Computed values

When Cl on O's site in SnGeO4 (space group Cmmm) (site 4i at 0 0.32 0, in the growth that favours it most) is calculated with r2SCAN with HSE06 band edges (remark: further charges may be stable), the formation energy with Fermi level in mid gap is 1.32 eV.
When Cr1 Mn1 P1 (space group #189) is calculated with r2SCAN + SOC, the magnetic anisotropy constant is 0.25 MJ/m³, the magnetic anisotropy energy is 0.030 meV per magnetic atom, the magnetic anisotropy field is 1.4 T, the magnetic hardness parameter is 1.29 and the bound on the energy product is 38 kJ/m³.
We ran r2SCAN with HSE06 band edges on a substitutional Co impurity at the W site in triclinic tungstic oxide (space group #2) (Wyckoff 2i, x = 0.25, y = 0.53, z = 0.72, growth conditions giving the defect its lowest formation energy) and found that its formation energy with Fermi level at valence band top (charge +2) is 2.01 eV, its formation energy with Fermi level at valence band top (charge 0) is 4.34 eV, its formation energy with Fermi level at valence band top (charge -1) is 6.25 eV and its formation energy with Fermi level at valence band top (charge -2) is 7.78 eV.
When Mo15 Se19 (space group #167) is calculated with r2SCAN, the elastic constant (C44) is 28.8 GPa and the elastic constant (C14) is 13.7 GPa.
We ran r2SCAN with HSE06 band edges on H vacancy in K2Zn(H2P2O7)2·2H2O (space group P-1) (site 2i at 0.45 0.23 0.43) and found that its transition level above valence band (+1/0) is 1.11 eV, its transition level below conduction band (+1/0) is 6.03 eV, its transition level above valence band (0/-1) is 1.88 eV and its transition level below conduction band (0/-1) is 5.26 eV.
We ran r2SCAN on the 197Au Mössbauer resonance in Au1 B2 Ir2 (space group #139) and found that its quadrupole splitting (Au) is 1.17 mm/s, its field gradient Vzz (Au) is 11.1 ×10²¹ V/m² and its field gradient's asymmetry (Au) is 0.00.
When B1 Pt2 Sc1 (space group #180) is calculated with r2SCAN, the field gradient's asymmetry (B) is 0.05.
We ran r2SCAN+rVV10 with HSE06 band edges on a substitutional Cl impurity at the O site in C8H8O2 (space group #14) (position 4e, fractional coordinates 0.11, 0.05, 0.87, with the crystal's decomposition phases as atomic reservoirs) (remark: further charges may be stable) and found that its formation energy with Fermi level at valence band top (charge +1) is -0.27 eV.
When C(100) [Fd-3m] covered by PrSF(001) [P4/nmm] is calculated with r2SCAN+rVV10 with HSE06 band edges (remark: 4f levels left out), the valence offset (film less substrate) is -1.45 eV and the conduction offset (film less substrate) is -4.68 eV.
When Co1 Cr1 Mn2 N1 (space group #123) is calculated with r2SCAN + SOC, the magnetic anisotropy constant is -0.11 MJ/m³ and the magnetic anisotropy energy is -0.011 meV per magnetic atom.
When Ba2 Mg1 Pd1 (space group #160) is calculated with r2SCAN+rVV10, the resistivity times mean free path along worst axis is 112 ×10⁻¹⁶ Ω m².
We ran HSE06 on the Ag interstitial in a-O-Sn (33.3 at.% Sn, balance O) (remark: this method missed its lab check; a learned potential made the glass; often inside a band) and found that its standard deviation over sites of the vertical level above valence band (charge +2 to +3) is 0.18 eV.
We ran HSE06 + SOC on Cu1 In2 P1 Se2 (space group #119) and found that its undoped conductivity over relaxation time (a, 600 K) is 0.0023 ×10¹⁸ per Ω m s, its undoped conductivity over relaxation time (a, 900 K) is 0.052 ×10¹⁸ per Ω m s, its undoped conductivity over relaxation time (c, 600 K) is 0.0024 ×10¹⁸ per Ω m s and its undoped conductivity over relaxation time (c, 900 K) is 0.054 ×10¹⁸ per Ω m s.
When Ir1 Rh6 V1 (space group #123) is calculated with r2SCAN, the quadrupole coupling size (Ir) is 87.2 MHz and the highest NQR line (Ir) is 43.6 MHz.
When CuIn3P2Te2 (space group P-4m2) is calculated with r2SCAN+rVV10, the rms displacement at 298 K (Te, c) is 0.106 Å and the rms displacement at 298 K (Te, perpendicular to c) is 0.110 Å.
We ran r2SCAN+U on MnAsO4·H2O (space group #15) and found that its rms displacement along one axis at 0 K (Mn) is 0.040 Å, its rms displacement along one axis at 0 K (H) is 0.131 Å, its rms displacement along one axis at 0 K (As) is 0.035 Å and its rms displacement along one axis at 0 K (O) is 0.061 Å.
When I4/mmm Bi2O2Se(112) on Pc Ag2ZnSiO4(010) is calculated with r2SCAN+rVV10, the interface dipole is -0.84 eV.
We ran r2SCAN on alpha-quartz-type beryllium difluoride and found that its refractive indices for light polarised (across c) is 1.343 and its refractive indices for light polarised (along c) is 1.346. Experiment gives BeF2 (amorphous) a refractive index of 1.275 (visible light, printed wavelength doubtful). Experiment gives BeF2 (phase not stated) a refractive index of 1.33 (at 590 nm).
We ran r2SCAN + SOC on Mg1 Ni1 Rh14 (space group #123) and found that its magnetic anisotropy constant is 0.27 MJ/m³ and its magnetic anisotropy energy is 0.37 meV per magnetic atom.
We ran r2SCAN on Au1 Fr1 (space group #63) and found that its field gradient Vzz (Au) is 18.8 ×10²¹ V/m², its field gradient's asymmetry (Au) is 0.73, its quadrupole coupling size (Au) is 249 MHz and its highest NQR line (Au) is 135 MHz.
We ran r2SCAN+U on Eu1 I8 Sn3 (space group #166) and found that its Curie temperature is 4.2 K, its mean field temperature is 9.0 K, its Curie Weiss temperature is 9.0 K and its magnon bandwidth is 1.0 meV.
We ran r2SCAN with HSE06 band edges on a substitutional Gd impurity at the Al site in Al3 N1 O3 (space group #166) (Wyckoff position 6c at (0, 0, 0.37), growth conditions giving the defect its lowest formation energy) and found that its formation energy with Fermi level in mid gap is 2.42 eV.
We ran r2SCAN+rVV10 on the 193Ir Mössbauer resonance in Ir1 Pd1 Te4 (space group #10) and found that its quadrupole splitting (Ir) is 1.48 mm/s, its field gradient Vzz (Ir) is 9.55 ×10²¹ V/m² and its field gradient's asymmetry (Ir) is 0.17.
When Ag1 Ca1 O8 W2 (space group #2) is calculated with r2SCAN shifted to the HSE06 gap, the direct absorption at 589 nm is 43 per μm.
We ran HSE06 on antiperovskite Sm3AlC and found that its undoped conductivity over relaxation time (300 K) is 12 ×10¹⁸ per Ω m s, its undoped conductivity over relaxation time (600 K) is 20 ×10¹⁸ per Ω m s and its undoped conductivity over relaxation time (900 K) is 31 ×10¹⁸ per Ω m s.
We ran r2SCAN on the 193Ir Mössbauer resonance in Ba6 Cu2 Ir1 (space group #58) and found that its quadrupole splitting (Ir) is 0.34 mm/s, its field gradient Vzz (Ir) is 2.07 ×10²¹ V/m² and its field gradient's asymmetry (Ir) is 0.61.
When Eu1 F6 W1 (space group #12) is calculated with r2SCAN+U, the Neel temperature is 28 K, the mean field temperature is 39 K, the Curie Weiss temperature is 15 K, the magnon bandwidth is 12 meV and the fastest magnon speed is 0.79 km/s.
When P-4m2 CdZnTe2(001) [zincblende (100)] on F-43m InAs(100), fit 3 is calculated with HSE06 (remark: not checked against measurements), the valence offset (film less substrate) is 0.12 eV.
When Ho on La's site in La3CoWO6S3 (space group P63/m) (in the growth that favours it most) is calculated with r2SCAN with HSE06 band edges, the formation energy with Fermi level at valence band top (charge 0) is 0.68 eV.
We ran r2SCAN+rVV10 with HSE06 band edges on a substitutional Pb impurity at the Bi site in Bi6 O12 W1 (space group #148) (under the most favorable growth conditions for the defect) and found that its formation energy with Fermi level in mid gap is 0.05 eV.
When Ag1 Al2 Au2 (space group #127) is calculated with r2SCAN, the field gradient Vzz (Au) is 5.21 ×10²¹ V/m², the field gradient's asymmetry (Au) is 0.31, the quadrupole coupling size (Au) is 68.8 MHz and the highest NQR line (Au) is 35.0 MHz.
We ran r2SCAN + SOC on Cu2 Mn1 Zn1 (space group #31) and found that its orbital moments (spins along c, Mn) is 0.009 μB and its orbital moments (spins along a, Mn) is 0.008 μB.